First-principles data

HSE06 + Boltzmann transport with a constant mean free path gives CdZr (P4/nmm) (after r2SCAN structural relaxation) (remark: the same calculation in r2SCAN missed its lab check) an apparent carrier density from the size of the mean Hall coefficient at 295 K of 2.36 ×10²² cm⁻³ and a Hall mobility at 295 K per nm of mean free path of 1.94 cm²/(V s).
r2SCAN + SOC + Boltzmann transport with a constant mean free path predicts that Nb3Sb (Pm-3n) (after r2SCAN structural relaxation) (remark: the same calculation in r2SCAN missed its lab check; the mean Hall coefficient's sign depends on the scattering that is assumed) has an apparent carrier density from the size of the mean Hall coefficient at 295 K of 1.17 ×10²² cm⁻³ and a Hall mobility at 295 K per nm of mean free path of 1.59 cm²/(V s).
r2SCAN + Boltzmann transport with a constant mean free path predicts that HfSb2 (hafnium diantimonide) (P4/nmm) (after r2SCAN structural relaxation) (remark: this method missed its lab check; may not be converged; so anisotropic that a polycrystal's value can lie far from the mean) has an apparent carrier density from the size of the mean Hall coefficient at 295 K of 1.84 ×10²² cm⁻³ and a Hall mobility at 295 K per nm of mean free path of 1.79 cm²/(V s).
HSE06 + Boltzmann transport with a constant mean free path gives Hg4Pt (Im-3m) (after r2SCAN structural relaxation) (remark: the same calculation in r2SCAN missed its lab check) an apparent carrier density from the size of the mean Hall coefficient at 295 K of 0.282 ×10²² cm⁻³ and a Hall mobility at 295 K per nm of mean free path of 6.08 cm²/(V s).
LAK + Boltzmann transport with a constant mean free path gives Ni12Lu2As7 (P-6) (after r2SCAN structural relaxation) (remark: the same calculation in r2SCAN missed its lab check; so anisotropic that a polycrystal's value can lie far from the mean) an apparent carrier density from the size of the mean Hall coefficient at 295 K of 0.668 ×10²² cm⁻³ and a Hall mobility at 295 K per nm of mean free path of 3.42 cm²/(V s).
LAK + Boltzmann transport with a constant mean free path gives Al8Cu4Ca (I4/mmm) (after r2SCAN structural relaxation) (remark: the same calculation in r2SCAN missed its lab check) an apparent carrier density from the size of the mean Hall coefficient at 295 K of 1.69 ×10²² cm⁻³ and a Hall mobility at 295 K per nm of mean free path of 1.95 cm²/(V s).
PBEsol + Boltzmann transport with a constant mean free path gives La2C3 (I-43d) (r2SCAN structure) (remark: the same calculation in r2SCAN missed its lab check) an apparent carrier density from the size of the mean Hall coefficient at 295 K of 1.30 ×10²² cm⁻³ and a Hall mobility at 295 K per nm of mean free path of 1.11 cm²/(V s).
r2SCAN + SOC + Boltzmann transport with a constant mean free path gives BaCuP (P63/mmc) (r2SCAN structure) (remark: the same calculation in r2SCAN missed its lab check; the mean Hall coefficient's sign depends on the scattering that is assumed; so anisotropic that a polycrystal's value can lie far from the mean) an apparent carrier density from the size of the mean Hall coefficient at 295 K of 0.292 ×10²² cm⁻³ and a Hall mobility at 295 K per nm of mean free path of 2.01 cm²/(V s).
r2SCAN + SOC + Boltzmann transport with a constant mean free path predicts that Ta2CrB2 (P4/mbm) (r2SCAN structure) (remark: the same calculation in r2SCAN missed its lab check) has an apparent carrier density from the size of the mean Hall coefficient at 295 K of 1.25 ×10²² cm⁻³ and a Hall mobility at 295 K per nm of mean free path of 1.58 cm²/(V s).
r2SCAN + SOC + Boltzmann transport with a constant mean free path gives Chevrel phase Mo6CdSe8 (after r2SCAN structural relaxation) (remark: the same calculation in r2SCAN missed its lab check) an apparent carrier density from the size of the mean Hall coefficient at 295 K of 0.629 ×10²² cm⁻³ and a Hall mobility at 295 K per nm of mean free path of 1.94 cm²/(V s).
r2SCAN + SOC + Boltzmann transport with a constant mean free path gives Al5Ni2Zr (I4/mmm) (after r2SCAN structural relaxation) (remark: the same calculation in r2SCAN missed its lab check; so anisotropic that a polycrystal's value can lie far from the mean) an apparent carrier density from the size of the mean Hall coefficient at 295 K of 2.48 ×10²² cm⁻³ and a Hall mobility at 295 K per nm of mean free path of 1.50 cm²/(V s).
HSE06 + Boltzmann transport with a constant mean free path gives YRe4Si2 (P42/mnm) (r2SCAN structure) (remark: the same calculation in r2SCAN missed its lab check; so anisotropic that a polycrystal's value can lie far from the mean) an apparent carrier density from the size of the mean Hall coefficient at 295 K of 6.34 ×10²² cm⁻³ and a Hall mobility at 295 K per nm of mean free path of 0.522 cm²/(V s).
LAK + Boltzmann transport with a constant mean free path predicts that CuZrSiAs (P4/nmm) (after r2SCAN structural relaxation) (remark: the same calculation in r2SCAN missed its lab check; so anisotropic that a polycrystal's value can lie far from the mean) has an apparent carrier density from the size of the mean Hall coefficient at 295 K of 0.944 ×10²² cm⁻³ and a Hall mobility at 295 K per nm of mean free path of 2.10 cm²/(V s).
r2SCAN + SOC + Boltzmann transport with a constant mean free path predicts that PdNiAs (P-62m) (after r2SCAN structural relaxation) (remark: the same calculation in r2SCAN missed its lab check) has an apparent carrier density from the size of the mean Hall coefficient at 295 K of 14.7 ×10²² cm⁻³ and a Hall mobility at 295 K per nm of mean free path of 0.327 cm²/(V s).
HSE06 + Boltzmann transport with a constant mean free path gives B2 HgLi (after r2SCAN structural relaxation) (remark: the same calculation in r2SCAN missed its lab check) an apparent carrier density from the size of the mean Hall coefficient at 295 K of 11.0 ×10²² cm⁻³ and a Hall mobility at 295 K per nm of mean free path of 0.623 cm²/(V s).
HSE06 + Boltzmann transport with a constant mean free path gives Hf2CoP (P21/m) (r2SCAN structure, axes b < a < c) (remark: the same calculation in r2SCAN missed its lab check) an apparent carrier density from the size of the mean Hall coefficient at 295 K of 13.2 ×10²² cm⁻³ and a Hall mobility at 295 K per nm of mean free path of 0.296 cm²/(V s).
PBEsol + Boltzmann transport with a constant mean free path gives Ni2La3B2N3 (I4/mmm) (after r2SCAN structural relaxation) (remark: the same calculation in r2SCAN missed its lab check; so anisotropic that a polycrystal's value can lie far from the mean) an apparent carrier density from the size of the mean Hall coefficient at 295 K of 1.96 ×10²² cm⁻³ and a Hall mobility at 295 K per nm of mean free path of 2.20 cm²/(V s).
r2SCAN + Boltzmann transport with a constant mean free path predicts that CaPtAs (I41md) (r2SCAN structure) (remark: this method missed its lab check; so anisotropic that a polycrystal's value can lie far from the mean) has an apparent carrier density from the size of the mean Hall coefficient at 295 K of 1.77 ×10²² cm⁻³ and a Hall mobility at 295 K per nm of mean free path of 1.46 cm²/(V s).
PBEsol + Boltzmann transport with a constant mean free path predicts that Zn3Lu (Pnma) (structure optimized with r2SCAN, axes chosen so that c > a > b) (remark: the same calculation in r2SCAN missed its lab check) has an apparent carrier density from the size of the mean Hall coefficient at 295 K of 2.21 ×10²² cm⁻³ and a Hall mobility at 295 K per nm of mean free path of 1.74 cm²/(V s).
PBEsol + Boltzmann transport with a constant mean free path gives Re2ScO6 (P2_1/c) (r2SCAN-optimized geometry with lattice parameters b < c < a) (remark: the same calculation in r2SCAN missed its lab check; so anisotropic that a polycrystal's value can lie far from the mean) an apparent carrier density from the size of the mean Hall coefficient at 295 K of 1.50 ×10²² cm⁻³ and a Hall mobility at 295 K per nm of mean free path of 1.54 cm²/(V s).
HSE06 + Boltzmann transport with a constant mean free path gives GaPtZr (P-62m) (after r2SCAN structural relaxation) (remark: the same calculation in r2SCAN missed its lab check; so anisotropic that a polycrystal's value can lie far from the mean; numerically unsure, as it hardly conducts in one direction) an apparent carrier density from the size of the mean Hall coefficient at 295 K of 0.867 ×10²² cm⁻³.
r2SCAN + SOC + Boltzmann transport with a constant mean free path gives LaPd2Ge2 (I4/mmm) (r2SCAN structure) (remark: the same calculation in r2SCAN missed its lab check) an apparent carrier density from the size of the mean Hall coefficient at 295 K of 8.28 ×10²² cm⁻³ and a Hall mobility at 295 K per nm of mean free path of 0.608 cm²/(V s).
r2SCAN + Boltzmann transport with a constant mean free path predicts that In2RhBa (Cmcm) (r²SCAN meta-GGA geometry, axes labelled b, c, a from longest to shortest) (remark: this method missed its lab check; the bands' parts of the mean Hall coefficient nearly cancel, so unequal scattering could change even its sign) has an apparent carrier density from the size of the mean Hall coefficient at 295 K of 12.8 ×10²² cm⁻³ and a Hall mobility at 295 K per nm of mean free path of 0.240 cm²/(V s).
r2SCAN + Boltzmann transport with a constant mean free path gives CoLaSi3 (I4mm) (after r2SCAN structural relaxation) (remark: this method missed its lab check; the bands' parts of the mean Hall coefficient nearly cancel, so unequal scattering could change even its sign) an apparent carrier density from the size of the mean Hall coefficient at 295 K of 8.22 ×10²² cm⁻³ and a Hall mobility at 295 K per nm of mean free path of 0.426 cm²/(V s).